* Si: silicon with 2 B and 1 N added, and 2 Si removed, in charge state −1, structure 167e0f: r2SCAN energy change from the start -2.51 eV
* GaN: the GaN(10−10) surface with 4 Mg added and 3 Ga removed, structure a82266: r2SCAN energy change from the start -1.37 eV
* HfO2: the (−111) surface of monoclinic HfO2 with 1 Cl, 1 O and 3 H added, structure c4ddad: PBEsol energy change from the start -5.34 eV